Formula	Symmetry	System	Theory	Electron-phonon coupling strength λ	Mean free path l_e of conduction electrons at 300 K [nm]
Ga4N3As	P3m1	-1.5% biaxial strain in the (10-10) plane	r2SCAN meta-GGA	0.236	24.30
CuPtMo2	Pmm2	-	r2SCAN meta-GGA	0.418	6.270